According to RPBE, Si diffusion along the Σ19 (116)[1-10] symmetric tilt grain boundary in bcc Mo (remark: the same calculation in r2SCAN missed its lab check; may depend on the cell's width) has a Si_Mo–V_Mo pair migration barrier along [33-1] of 2.93 eV and an energy barrier for Si interstitial or interstitialcy migration along [33-1] of 3.32 eV.
At the DFT-PBEsol level, silicon interfacial diffusion at the coincidence-lattice interface of Mo(110) against Si3N4(0001) in its β phase (near-coincidence 15:2 cell, rotated through 19.5°, Si3N4 layer under 3.6% and 1.5% in-plane strain) (remark: the same calculation in r2SCAN missed its lab check; an idealized interface) shows a Si_Mo–V_Mo pair migration barrier along [-111] of 2.84 eV, a Si_Mo–V_Mo pair migration barrier along [1-12] of 2.84 eV, an energy barrier for Si interstitial or interstitialcy migration along [-111] of 3.31 eV and an energy barrier for Si interstitial or interstitialcy migration along [1-12] of 3.53 eV.